Calculated properties

LAK on r2SCAN geometries gives an O atom (bonded to 2 Ga and 1 Zn; 3.10 Å from the defect) at an O vacancy with one H 3.7 Å away (charge -1; as H on metal; the missing O was bonded to 2 Ga and 1 Zn; the metals nearest to the vacant site are Zn at 1.4 Å, In at 1.9 Å, Zn at 2.3 Å, Ga at 3.0 Å and Zn at 3.3 Å) in a-In–Ga–Zn–O with cation ratio In:Ga:Zn = 1:1:2 (remark: such values missed their lab check; a learned potential made the glass; metals trap two of the electrons, and in HSE06 such forms are almost never as stable as charge +1) a ¹⁷O C_Q of 5.00 MHz.
HSE06 on r2SCAN geometries predicts that an O atom (bonded to 3 Zn; to 4 Zn without the defect; 3.97 Å from the defect) at an O vacancy with one H 3.9 Å away (charge -1; as H on metal; the missing O was bonded to 1 Ga and 3 Zn; the metals nearest to the vacant site are Zn at 1.5 Å, Zn at 1.6 Å, Zn at 1.8 Å, Zn at 2.0 Å and Zn at 3.3 Å) in non-crystalline Ga-Zn oxide of metal composition Ga:Zn = 1:2 (remark: such values missed their lab check; a learned potential made the glass; metals trap two of the electrons, and in HSE06 such forms are almost never as stable as charge +1) has a ¹⁷O C_Q of 4.46 MHz.
r2SCAN gives an O atom (bonded to 1 Ga and 3 Zn at 1.85 to 2.11 Å) in amorphous Ga-Zn oxide (Ga:Zn = 1:1) (defect-free, quenched sample 5) (remark: such values missed their lab check; a learned potential made the glass) a ¹⁷O C_Q of 2.60 MHz and an asymmetry parameter η of the electric field gradient tensor of 0.65.
LAK on r2SCAN geometries gives an O atom (bonded to 3 Ga; 3.86 Å from the defect) at interstitial H (charge +1; as a hydroxyl; nearest metals Ga at 2.4 Å, Ga at 2.5 Å, Ga at 2.5 Å, Ga at 2.6 Å and Ga at 3.0 Å) in amorphous Ga2O3 (remark: such values missed their lab check; a learned potential made the glass; the sign means little, as η is near 1) a ¹⁷O C_Q of 4.73 MHz.
LAK on r2SCAN geometries gives an O atom (bonded to 3 Zn; to 1 Ga and 3 Zn without the defect; 2.87 Å from the defect) at an O vacancy with one H 3.0 Å away (charge -1; as H on metal; the missing O was bonded to 2 Ga and 2 Zn; the metals nearest to the vacant site are Ga at 1.1 Å, Ga at 1.7 Å, Zn at 2.5 Å, Ga at 3.2 Å and Zn at 3.4 Å) in non-crystalline Ga-Zn oxide of metal composition Ga:Zn = 2:1 (remark: such values missed their lab check; a learned potential made the glass; metals trap two of the electrons; includes a lasting rearrangement of the glass) a ¹⁷O C_Q of 3.68 MHz.
LAK on r2SCAN geometries predicts that an O atom (bonded to 3 In and 1 Ga; 2.95 Å from the defect) at an O vacancy holding one H (charge -1; as H on metal; the missing O was bonded to 3 Ga; nearest metals Ga at 1.7 Å, Ga at 2.0 Å, Ga at 2.2 Å, Ga at 3.0 Å and Zn at 3.3 Å) in melt-quenched amorphous InGaZnO4 (quench rate 3 K/ps) (remark: such values missed their lab check; a learned potential made the glass; metals trap two of the electrons, and in HSE06 such forms are almost never as stable as charge +1) has a ¹⁷O C_Q of -2.41 MHz.
LAK on r2SCAN geometries predicts that an O atom (bonded to 1 Ga and 3 Zn; 1.53 Å from the defect) at interstitial H (charge +1; as a hydroxyl; nearest metals Ga at 2.2 Å, Zn at 2.3 Å, Zn at 2.3 Å, Zn at 2.7 Å and Zn at 2.8 Å) in amorphous In-Ga-Zn oxide (In:Ga:Zn = 1:3:6) (remark: such values missed their lab check; a learned potential made the glass; includes a lasting rearrangement of the glass) has a ¹⁷O C_Q of 3.10 MHz.
r2SCAN predicts that an O atom (bonded to 2 Ga and 1 Zn; 3.44 Å from the defect) at an O vacancy (charge +2; the missing O was bonded to 2 Ga and 1 Zn; nearest metals Ga at 2.0 Å, Ga at 2.1 Å, Zn at 2.5 Å, Ga at 3.6 Å and Zn at 3.7 Å) in non-crystalline Ga-Zn oxide of metal composition Ga:Zn = 5:1 (remark: such values missed their lab check; a learned potential made the glass) has a ¹⁷O C_Q of 5.63 MHz and an asymmetry parameter η of the electric field gradient tensor of 0.29.
LAK on r2SCAN geometries predicts that an O atom (neighbours Ga at 1.87 Å (which has 4 O), Zn at 1.89 Å (3 O), Zn at 1.99 Å (4 O), Zn at 2.37 Å (4 O); 2.66 Å from the defect) at an O vacancy (charge +2; the missing O was bonded to 1 Ga and 2 Zn; nearest metals Zn at 2.2 Å, Zn at 2.3 Å, Ga at 2.7 Å, Ga at 3.1 Å and Zn at 3.3 Å) in amorphous Ga-Zn oxide (Ga:Zn = 1:5) (remark: such values missed their lab check; a learned potential made the glass; includes a lasting rearrangement of the glass) has a ¹⁷O C_Q of 3.46 MHz and an asymmetry parameter η of the electric field gradient tensor of 0.38.
HSE06 on r2SCAN geometries predicts that an O atom (neighbours Zn at 1.99 Å (which has 5 O), Zn at 2.01 Å (4 O), Zn at 2.07 Å (4 O), In at 2.09 Å (6 O); 2.42 Å from the defect) at interstitial H (charge -1; as H on metal; nearest metals Zn at 1.6 Å, In at 1.9 Å, Zn at 2.7 Å, Zn at 3.0 Å and Zn at 3.1 Å) in non-crystalline In-Zn oxide of metal composition In:Zn = 1:3 (remark: such values missed their lab check; a learned potential made the glass; usually not the lowest form at this charge) has a ¹⁷O C_Q of 5.15 MHz and an asymmetry parameter η of the electric field gradient tensor of 0.49.
r2SCAN gives an O atom (bonded to 3 In and 1 Ga; 3.22 Å from the defect) at an O vacancy (charge 0; the missing O was bonded to 3 In and 1 Ga; nearest metals In at 2.0 Å, In at 2.1 Å, In at 2.1 Å, Ga at 2.3 Å and Ga at 4.0 Å) in non-crystalline In-Ga oxide of metal composition In:Ga = 2:1 (remark: such values missed their lab check; a learned potential made the glass; it may ionize in a larger cell) a ¹⁷O C_Q of -2.22 MHz and an asymmetry parameter η of the electric field gradient tensor of 0.66.
HSE06 on r2SCAN geometries predicts that an O atom (bonded to 1 In and 2 Ga; 3.29 Å from the defect) at an O vacancy holding one H (charge +1; as H on metal; the missing O was bonded to 3 In and 1 Ga; nearest metals In at 2.0 Å, In at 2.4 Å, Ga at 2.5 Å, In at 2.6 Å and In at 2.8 Å) in amorphous In-Ga oxide (In:Ga = 3:1) (remark: such values missed their lab check; a learned potential made the glass; includes a lasting rearrangement of the glass) has a ¹⁷O C_Q of 5.87 MHz.
LAK on r2SCAN geometries gives an O atom (bonded to 2 In and 2 Ga; 3.63 Å from the defect) at an O vacancy (charge 0; the missing O was bonded to 2 In, 1 Ga and 1 Zn; nearest metals Zn at 1.7 Å, In at 2.1 Å, In at 2.1 Å, Ga at 2.5 Å and In at 3.3 Å) in a-In–Ga–Zn–O with cation ratio In:Ga:Zn = 1:2:1 (remark: such values missed their lab check; a learned potential made the glass) a ¹⁷O C_Q of 1.95 MHz.
r2SCAN predicts that an O atom (bonded to 3 In and 1 Ga; to 2 In and 1 Ga without the defect; 3.04 Å from the defect) at an O vacancy holding one H (charge -1; as H on metal; the missing O was bonded to 2 In and 2 Zn; nearest metals Zn at 1.7 Å, Zn at 1.9 Å, In at 2.4 Å, Zn at 2.5 Å and Ga at 3.2 Å) in a-In–Ga–Zn–O with cation ratio In:Ga:Zn = 3:1:1 (remark: such values missed their lab check; a learned potential made the glass; it may ionize in a larger cell; metals trap two of the electrons, and in HSE06 such forms are almost never as stable as charge +1; includes a lasting rearrangement of the glass) has a ¹⁷O C_Q of 3.68 MHz and an asymmetry parameter η of the electric field gradient tensor of 0.53.
HSE06 on r2SCAN geometries gives an O atom (bonded to 4 Zn; 3.76 Å from the defect) at an O vacancy (charge +2; the missing O was bonded to 4 Zn; nearest metals Zn at 2.1 Å, Zn at 2.4 Å, Zn at 2.5 Å, Zn at 3.1 Å and Zn at 3.2 Å) in non-crystalline In-Zn oxide of metal composition In:Zn = 1:5 (remark: such values missed their lab check; a learned potential made the glass; includes a lasting rearrangement of the glass) a ¹⁷O C_Q of -2.62 MHz.
HSE06 on r2SCAN geometries predicts that an O atom (bonded to 2 In, 1 Ga and 1 Zn; 2.78 Å from the defect) at an O vacancy (charge +2; the missing O was bonded to 1 In and 2 Ga; nearest metals Ga at 1.7 Å, Ga at 2.2 Å, In at 2.3 Å, Zn at 3.1 Å and In at 3.3 Å) in a-In–Ga–Zn–O with cation ratio In:Ga:Zn = 2:1:1 (remark: such values missed their lab check; a learned potential made the glass; includes a lasting rearrangement of the glass) has a ¹⁷O C_Q of 2.36 MHz.
r2SCAN predicts that an O atom (bonded to 1 In and 3 Ga; to 1 In and 2 Ga without the defect; 3.67 Å from the defect) at an O vacancy holding one H (charge -1; as H on metal; the missing O was bonded to 1 In, 2 Ga and 1 Zn; nearest metals Ga at 1.6 Å, Ga at 1.8 Å, Zn at 2.5 Å, In at 2.8 Å and Ga at 3.3 Å) in amorphous In-Ga-Zn oxide (In:Ga:Zn = 2:3:1) (remark: such values missed their lab check; a learned potential made the glass; metals trap two of the electrons, and in HSE06 such forms are almost never as stable as charge +1) has a ¹⁷O C_Q of -1.66 MHz and an asymmetry parameter η of the electric field gradient tensor of 0.66.
HSE06 on r2SCAN geometries predicts that an O atom (bonded to 2 In and 1 Ga; 3.19 Å from the defect) at an O vacancy (charge 0; the missing O was bonded to 3 In and 1 Ga; nearest metals In at 1.7 Å, In at 2.0 Å, In at 2.4 Å, Ga at 2.4 Å and Ga at 3.4 Å) in non-crystalline In-Ga oxide of metal composition In:Ga = 1:1 (remark: such values missed their lab check; a learned potential made the glass) has a ¹⁷O C_Q of 4.41 MHz.
r2SCAN gives an O atom (bonded to 3 In and 1 Zn; to 3 In without the defect; 2.84 Å from the defect) at an O vacancy with one H 4.2 Å away (charge -1; as H on metal; the missing O was bonded to 2 In and 2 Zn; the metals nearest to the vacant site are In at 1.6 Å, Zn at 2.0 Å, Zn at 2.5 Å, In at 3.1 Å and Zn at 3.3 Å) in amorphous In-Zn oxide (In:Zn = 1:2) (remark: such values missed their lab check; a learned potential made the glass; it may ionize in a larger cell; metals trap two of the electrons, and in HSE06 such forms are almost never as stable as charge +1) a ¹⁷O C_Q of -2.35 MHz and an asymmetry parameter η of the electric field gradient tensor of 0.88.
r2SCAN predicts that an O atom (of a hydroxyl; neighbours In at 2.14 Å (which has 5 O), In at 2.30 Å (5 O), In at 2.34 Å (5 O); H at 0.991 Å; 0.99 Å from the defect) at an O vacancy holding two H (charge +2; as one H on metal and a hydroxyl; the missing O was bonded to 4 In; nearest metals In at 2.1 Å, In at 2.3 Å, In at 2.5 Å, In at 2.6 Å and Ga at 3.3 Å) in a-In–Ga–Zn–O with cation ratio In:Ga:Zn = 4:1:1 (remark: such values missed their lab check; a learned potential made the glass) has a ¹⁷O C_Q of -5.01 MHz and an asymmetry parameter η of the electric field gradient tensor of 0.46.
HSE06 on r2SCAN geometries gives an O atom (bonded to 2 In and 2 Zn; 3.13 Å from the defect) at an O vacancy holding one H (charge +1; as H on metal; the missing O was bonded to 4 In; nearest metals In at 2.1 Å, In at 2.2 Å, In at 2.4 Å, In at 2.8 Å and Zn at 3.7 Å) in non-crystalline In-Zn oxide of metal composition In:Zn = 2:1 (remark: such values missed their lab check; a learned potential made the glass; the structure isn't a minimum in HSE06; the sign means little, as η is near 1) a ¹⁷O C_Q of 1.90 MHz.
LAK on r2SCAN geometries gives an O atom (bonded to 2 In and 2 Zn; 3.61 Å from the defect) at interstitial H (charge +1; as a hydroxyl; nearest metals Zn at 2.4 Å, Ga at 2.5 Å, In at 2.7 Å, In at 2.7 Å and In at 3.0 Å) in a-In–Ga–Zn–O with cation ratio In:Ga:Zn = 5:1:6 (remark: such values missed their lab check; a learned potential made the glass; includes a lasting rearrangement of the glass; the sign means little, as η is near 1) a ¹⁷O C_Q of -1.11 MHz.
LAK on r2SCAN geometries gives an O atom (bonded to 4 In; 2.72 Å from the defect) at an O vacancy holding one H (charge -1; as H on metal; the missing O was bonded to 4 In; nearest metals In at 2.0 Å, In at 2.5 Å, In at 2.5 Å, Ga at 2.7 Å and In at 3.2 Å) in a-In–Ga–Zn–O with cation ratio In:Ga:Zn = 10:1:1 (remark: such values missed their lab check; a learned potential made the glass; it may ionize in a larger cell; metals trap two of the electrons, and in HSE06 such forms are almost never as stable as charge +1; includes a lasting rearrangement of the glass) a ¹⁷O C_Q of -3.34 MHz.
HSE06 on r2SCAN geometries gives an O atom (bonded to 1 In, 1 Ga and 1 Zn; to 1 In, 1 Ga and 2 Zn without the defect; 3.20 Å from the defect) at interstitial H (charge -1; as a hydroxyl; nearest metals Zn at 2.3 Å, Zn at 2.5 Å, Zn at 2.5 Å, Zn at 2.6 Å and Ga at 2.9 Å) in a-In–Ga–Zn–O with cation ratio In:Ga:Zn = 1:1:4 (remark: such values missed their lab check; a learned potential made the glass; it may ionize in a larger cell; metals trap two of the electrons, and in HSE06 such forms are almost never as stable as charge +1; includes a lasting rearrangement of the glass) a ¹⁷O C_Q of 4.85 MHz.